{"compound": "methylated amorphous SiO2 (a model of SiOCH), with 2.8 Si-CH3 and 1.4 OH per nm²", "system": "reaction O-H* + SiMe2(nOct)(NMe2) → O-SiMe2(nOct)* + HNMe2 (SiMe2(nOct)(NMe2) = (dimethylamino)dimethyl(octyl)silane), 2.90 nm² cell", "method": "r²SCAN+rVV10", "remark": "this method missed its lab check on barriers; one patch of a glass that a learned potential made; the slab may have a lower form", "activation barrier from the adsorbed state [eV]": 0.64, "transition-state level, with the zero of energy at the separated reactants [eV]": -0.48}
{"compound": "(111) surface of silicon with one H atop every top-layer Si atom", "system": "etch step (*Si)SiH2Cl + H2O(g) → *SiH + SiH2Cl(OH)(g) (H2O breaking the last Si-Si back bond), 1.15 nm² supercell", "method": "ωB97M-V//r²SCAN+rVV10", "remark": "r2SCAN+rVV10 missed its lab check on barriers", "activation energy from the adsorbed state [eV]": 1.46, "relative energy of the transition state, with the separated reactants as zero [eV]": 1.25, "reverse barrier from the adsorbed products [eV]": 2.18, "Ea,overall (largest rise from any state to a later one, incl. desorption) [eV]": 1.46}
{"compound": "amorphous Si3N4 with 4.3 F and 4.3 NH per nm²", "system": "reaction SiMe3(NMe2) → SiMe3* + NMe2* (opening one of the surface's Si-N bonds; SiMe3(NMe2) = (dimethylamino)trimethylsilane), 1.16 nm² cell", "method": "optB88-vdW//r²SCAN+rVV10", "remark": "r2SCAN+rVV10 missed its lab check on barriers; its edge-sharing tetrahedra may be unusually reactive; one patch of a glass that a learned potential made; the saddle covers only part of the step; the slab has a lower form", "activation barrier from the adsorbed state [eV]": 1.01, "transition-state level, with the zero of energy at the separated reactants [eV]": 0.10}
{"compound": "Cu native-oxide surrogate, Cu2O(100) with 5.6 bridging OH per square nanometer", "system": "reaction CoCp2 → C10H9Co* + H* (by C-H scission; CoCp2 = bis(cyclopentadienyl)cobalt), surface cell area 1.43 nm²", "method": "r²SCAN+rVV10", "remark": "this method missed its lab check on barriers; a higher saddle may lie on the way", "activation barrier from the adsorbed state [eV]": 1.31, "transition-state level, with the zero of energy at the separated reactants [eV]": 0.52}